ordered Sn3.5Si0.5Pb3 (space group R3m); DFT (r2SCAN); DOS near E_F (about ±0.4 eV): 0.185 states/eV per atom